Computed values

Within r2SCAN, tetragonal ZrNi₁₅Sn₄ (No. 123) (remark: metallic, and in good metals electrons carry most of the heat) is found to have a bulk over shear modulus of 2.18, a longitudinal sound speed of 5.62 km/s, a transverse sound speed of 3.00 km/s, a mean sound speed of 3.35 km/s, a Debye temperature of 428 K and a minimum lattice thermal conductivity of 1.2 W/(m K).
Within r2SCAN+U+rVV10, trigonal Mo₃SeBr₇ (No. 156) is found to have a mean Bader charge (Mo) of 1.46 e, a mean Bader charge (Se) of -0.67 e and a mean Bader charge (Br) of -0.53 e.
Within r2SCAN+rVV10, monoclinic Cs₅RbH₆ (No. 12) is found to have a mean Bader basin volume (Cs) of 42.1 Å³, a mean Bader basin volume (Rb) of 32.4 Å³ and a mean Bader basin volume (H) of 19.9 Å³.
Within r2SCAN, tetragonal Zr₂RuZn (No. 123) is found to have an elastic constant (C11) of 254 GPa, an elastic constant (C12) of 97.4 GPa, an elastic constant (C13) of 109 GPa, an elastic constant (C33) of 188 GPa, an elastic constant (C44) of 59.4 GPa and an elastic constant (C66) of 74.3 GPa.